Q³ α-cristobalite SiO2(101) surface (4.9 SiOH nm⁻²), band of the Si-O stretch of OH bonded to Si (mixed with the motion of the slab's own bonds; bend of OH bonded to Si; the higher in wavenumber of 2 such; 2 modes per cell) at the reacting site after the step O-H* + SiMe3(NEt2) → O-SiMe2(NEt2)* + CH4, 1.6 nm² supercell
functional: r²SCAN+rVV10
remark: not checked against measurements; the product may have lower forms
I_IR per cell (E ⊥ surface): 94 km/mol

otherwise H-covered Si(001)-2×1, band of the Si-H stretch of SiH bonded to three Si (one mode per cell) at the reacting site after the step H2O(g) → OH* + H* (at the two atoms of one dimer (bare Si and bare Ge)), 2.4 nm² cell
functional: DFT (PBEsol)
remark: not checked against measurements; the product may have lower forms
I_IR per cell (E ⊥ surface): 18 km/mol